DFT results

At the r2SCAN level, CuInAl (P4/nmm) shows a minimum copper–aluminum bond distance d_min of 2.51 Å and a minimum copper–indium bond distance d_min of 2.71 Å.